- methylated a-SiO2 slab modeling SiOCH, bearing 2.8 Si-CH3 groups and 1.4 OH groups per nm², dicarbonyl(cyclopentadienyl)(ethyl)ruthenium adsorbed on a full inhibitor layer of (dimethylamino)trimethylsilane (bound by SiMe3(NMe2) + H* → SiC3H9* + C2H7N; 0.7 per nm²), 1.45 nm² supercell, gas pressure 10 Pa: transition-state theory on ωB97M-V//r2SCAN+rVV10 (remark: not checked against measurements; one patch of a glass that a learned potential made; the slab may have a lower form; with estimated vibrations) log₁₀ of the equilibrium fractional surface coverage of the undissociated molecule at 250 °C, reactions excluded -8.2